## an O vacancy with added 2 H near the interface of amorphous HfO2 on amorphous SiO2, 1.2 Å into the amorphous HfO2 from interface 1
HISS results
remark: one site in one model; a nearby site is lower; a lower state of another sort isn't counted; a lower structure may be missing; not checked against measurements
energy released on binding 2 free H atoms at constant charge +2: 5.01 eV

## Si vacancy with added 2 H near the interface of nitrided SiO2 on 4H-SiC(11-20), depth 2.2 Å in 4H-SiC, interface 1
HISS results
remark: one site in one model; the defect moves or rebonds away from this site; includes a wider rearrangement of the stack; not checked against measurements
energy released on binding 2 free H atoms at constant charge +2: 6.40 eV
energy released on binding 2 free H atoms at constant charge +1: 6.91 eV
binding energy (positive if bound) relative to 2 free H atoms (Fermi level at the VBM of 4H-SiC): 6.40 eV

## S vacancy with 2 H atoms added near the interface between amorphous Al2O3 and monolayer MoS2, 1L-MoS2 side of interface 1, defect-interface separation 1.5 Å
r²SCAN+rVV10 results
remark: one site in one model; not checked against measurements
energy released on binding 2 free H atoms at constant charge 0: 5.99 eV
binding energy (positive if bound) relative to 2 free H atoms (Fermi level at the VBM of monolayer MoS2): 7.54 eV
binding energy (positive if bound) relative to 2 free H atoms (Fermi level at mid-gap of monolayer MoS2): 6.14 eV

## S vacancy with 2 H atoms added near the interface between amorphous HfO2 and monolayer WS2, 1L-WS2 side of interface 1, defect-interface separation 1.5 Å
r²SCAN+rVV10 results
remark: one site in one model; the passivant doesn't stay bonded at the defect; its depth differs with its charge; not checked against measurements
binding energy (positive if bound) relative to 2 free H atoms (Fermi level at the VBM of monolayer WS2): 7.86 eV
binding energy (positive if bound) relative to 2 free H atoms (Fermi level at mid-gap of monolayer WS2): 6.15 eV

## regular Si-Si bond with added 2 H near the interface of SiO2 on Si0.75Ge0.25(001) strained to Si, 1.6 Å from interface 1 on the Si0.75Ge0.25 side
hybrid DFT (HSE06) results
remark: one site in one model; the defect moves or rebonds away from this site; not checked against measurements
energy released on binding 2 free H atoms at constant charge +2: 4.26 eV

## V_O + 2H defect close to the Al2O3/GaN(0001) interface, 2.7 Å into amorphous Al2O3 from interface 1 (Ga face, (0001), of GaN)
HISS results
remark: one site in one model; a nearby site is lower; a lower state of another sort isn't counted; not checked against measurements
energy released on binding 2 free H atoms at constant charge 0: 5.75 eV
Eb relative to 2 isolated H atoms (Eb > 0 if bound), EF at the conduction band minimum of GaN: 5.75 eV

## missing nitrogen atom with 2 added hydrogen atoms near the interface of SiO2 with the polar faces of GaN, 1.3 Å deep in GaN, interface 1, Ga-face (0001) GaN/SiO2
DFT (r2SCAN) results
remark: one site in one model; the defect moves or rebonds away from this site; includes a wider rearrangement of the stack; not checked against measurements
energy released on binding 2 free H atoms at constant charge 0: 4.25 eV
energy released on binding 2 free H atoms at constant charge -1: 4.98 eV

## indium vacancy with 2 incorporated hydrogen atoms near the interface of amorphous HfO2 on amorphous In2O3, a-In2O3 side of interface 1, d = 3.0 Å
HISS results
remark: one site in one model; includes a wider rearrangement of the stack; not checked against measurements
binding energy against dissociation into 2 free H atoms (positive = bound), at EF = EC of amorphous In2O3: 7.73 eV

## O vacancy decorated with 2 H atoms in the interfacial region of orthorhombic Hf0.5Zr0.5O2(100) on amorphous SiO2, a-SiO2 side of interface 1, d = 0.6 Å
hybrid DFT (HSE06) results
remark: one site in one model; includes a wider rearrangement of the stack; the passivant doesn't stay bonded at the defect; not checked against measurements
binding energy (positive if bound) relative to 2 free H atoms (Fermi level at the VBM of orthorhombic Hf0.5Zr0.5O2): 10.54 eV
binding energy (positive if bound) relative to 2 free H atoms (Fermi level at mid-gap of orthorhombic Hf0.5Zr0.5O2): 4.98 eV

## an N vacancy with added 2 H near the interface of Si3N4 on the polar faces of GaN, 1.5 Å into the amorphous Si3N4 from interface 1, the Ga face, (0001), of GaN against Si3N4
hybrid DFT (HSE06) results
remark: one site in one model; the defect moves or rebonds away from this site; the passivant doesn't stay bonded at the defect; not checked against measurements
energy to remove 2 H atoms to the free-atom limit, Fermi level at the top of the GaN valence band: 7.91 eV